{"compound": "C₂NiYb", "space_group": "Amm2, #38", "method": "DFT (r2SCAN)", "remark": "the magnetic order is undecided", "maximum local magnetic moment [Bohr magnetons]": 0.33, "magnetization [T]": 0.09, "magnitude of the spin polarisation P at the Fermi energy [%]": 83, "FM stabilisation energy against the most favourable competing order [meV per magnetic atom]": 0.0}
{"compound": "Be₂CaN₂", "space_group": "I4/mcm, #140", "method": "DFT (r2SCAN)", "static k value": 14.0}
{"compound": "Cd₂Li₂Sr", "space_group": "I4/mmm, #139", "method": "r2SCAN+rVV10", "calculated band gap [eV]": 0.00}
{"compound": "O₄ScTa", "space_group": "Cmmm, #65", "method": "DFT (r2SCAN)", "formation energy [eV/atom]": -3.43}
{"compound": "Li₂S₄SnTi", "space_group": "Cm, #8", "method": "DFT (r2SCAN)", "density [g/cm^3]": 2.84, "decomposition energy ΔE_d (compound minus competing phases) [meV atom⁻¹]": 85, "cohesive energy E_c [eV/atom]": 4.07}
{"compound": "I₂Mg₂Te", "space_group": "R3̄m, #166", "method": "HSE06+D3", "magnetic moment [μB/atom]": 0.00}
{"compound": "AuCsHg₃Sr", "space_group": "P3m1, #156", "method": "DFT (PBEsol)", "density [g/cm^3]": 8.84, "total DOS at the Fermi energy [per eV per atom]": 0.62}
{"compound": "KMgO₄V", "space_group": "Cmcm, #63", "method": "DFT (r2SCAN)", "magnetic moment [μB/atom]": 0.00}
{"compound": "O₂Ti", "space_group": "C2/m, #12", "experimental value": "O2Ti (phase not stated): formation enthalpy = -939.7 kJ/mol (298.15 K)", "method": "DFT (PBEsol)", "formation energy [eV/atom]": -3.08}
{"compound": "CuHfSn", "space_group": "P6₃mc, #186", "method": "DFT (r2SCAN)", "magnetic moment [μB/atom]": 0.00}
{"compound": "B₄RhRu₃Ta₂", "space_group": "P1, #1", "method": "DFT (r2SCAN)", "cell volume per atom [Å3/atom]": 11.2}
{"compound": "Sr7Tl6Br2", "space_group": "Cmmm", "method": "r2SCAN+rVV10", "density [g/cm^3]": 6.69, "decomposition energy ΔE_d (compound minus competing phases) [meV atom⁻¹]": 53, "cohesive energy E_c [eV/atom]": 2.90, "total DOS at the Fermi energy [per eV per atom]": 0.31}
{"compound": "Eu3Rh8B6", "space_group": "Fmmm", "method": "DFT (r2SCAN)", "shear modulus [GPa]": 96.5, "E-modulus [GPa]": 246}
{"compound": "F₆S₂Sb₂Si", "space_group": "C2, #5", "method": "hybrid DFT (HSE06)", "calculated band gap [eV]": 3.17}
{"compound": "Be₂LiPd", "space_group": "P4/mmm, #123", "method": "DFT (r2SCAN)", "magnetic moment [μB/atom]": 0.00}
{"compound": "OsPSb", "space_group": "Pmn2₁, #31", "method": "r2SCAN+rVV10", "magnetic moment [μB/atom]": 0.00}